{"formula": "FeTi2O4", "sg": "C2/c", "case": "double counting: fixed, kelvin: 600", "xc": "PBEsol+DMFT at 600 K with a fixed double counting, paramagnetic", "paramagnet's largest lasting local moment along one axis by DMFT [μB]": 3.7, "largest instantaneous local moment along one axis by DMFT [μB]": 3.77}
{"formula": "orthorhombic CuGeO3", "sg": "Pmma", "case": "double counting: following, kelvin: 600", "xc": "PBEsol+DMFT at 600 K, paramagnetic", "paramagnet's largest lasting local moment along one axis by DMFT [μB]": 0.9, "largest instantaneous local moment along one axis by DMFT [μB]": 0.94}
{"formula": "Rb2CrSnCl6", "sg": "I4/m", "case": "double counting: following, kelvin: 600", "xc": "PBEsol+DMFT at 600 K, paramagnetic", "paramagnet's largest lasting local moment along one axis by DMFT [μB]": 3.9, "largest instantaneous local moment along one axis by DMFT [μB]": 3.99}
{"formula": "La3CoO6", "sg": "Cmc2_1", "case": "double counting: following, kelvin: 600", "xc": "PBEsol+DMFT at 600 K, paramagnetic", "paramagnet's largest lasting local moment along one axis by DMFT [μB]": 3.7, "largest instantaneous local moment along one axis by DMFT [μB]": 3.70}
{"formula": "Cs2VBr6", "sg": "I4/mmm", "case": "double counting: following, kelvin: 600", "xc": "PBEsol+DMFT at 600 K, paramagnetic", "paramagnet's largest lasting local moment along one axis by DMFT [μB]": 1.1, "largest instantaneous local moment along one axis by DMFT [μB]": 1.76}
{"formula": "MgAlCrO4 spinel", "sg": "Imma", "case": "double counting: following, kelvin: 1200", "xc": "PBEsol+DMFT at 1200 K, paramagnetic", "paramagnet's largest lasting local moment along one axis by DMFT [μB]": 2.9, "largest instantaneous local moment along one axis by DMFT [μB]": 3.08}
{"formula": "Cs2Ag2CrS4", "sg": "Ibam", "case": "double counting: following, kelvin: 600", "xc": "PBEsol+DMFT at 600 K, paramagnetic", "paramagnet's largest lasting local moment along one axis by DMFT [μB]": 2.1, "largest instantaneous local moment along one axis by DMFT [μB]": 2.56}
{"formula": "Fe4BN5", "sg": "I-4", "case": "double counting: fixed, kelvin: 600", "xc": "PBEsol+DMFT at 600 K with a fixed double counting, paramagnetic", "paramagnet's largest lasting local moment along one axis by DMFT [μB]": 0.8, "largest instantaneous local moment along one axis by DMFT [μB]": 2.10}
{"formula": "NaFeS2", "sg": "I-42d", "case": "double counting: fixed, kelvin: 600", "xc": "PBEsol+DMFT at 600 K with a fixed double counting, paramagnetic", "paramagnet's largest lasting local moment along one axis by DMFT [μB]": 2.8, "largest instantaneous local moment along one axis by DMFT [μB]": 3.01}
{"formula": "MnSeO3", "sg": "R-3", "case": "double counting: following, kelvin: 600", "xc": "PBEsol+DMFT at 600 K, paramagnetic", "paramagnet's largest lasting local moment along one axis by DMFT [μB]": 4.8, "largest instantaneous local moment along one axis by DMFT [μB]": 4.85}
{"formula": "Cs2CrSnCl6", "sg": "I4/mmm", "case": "double counting: following, kelvin: 600", "xc": "PBEsol+DMFT at 600 K, paramagnetic", "paramagnet's largest lasting local moment along one axis by DMFT [μB]": 3.9}
{"formula": "Fe3O4", "sg": "Imma", "case": "double counting: fixed, kelvin: 600", "xc": "PBEsol+DMFT at 600 K with a fixed double counting, paramagnetic", "paramagnet's largest lasting local moment along one axis by DMFT [μB]": 4.0, "largest instantaneous local moment along one axis by DMFT [μB]": 4.08}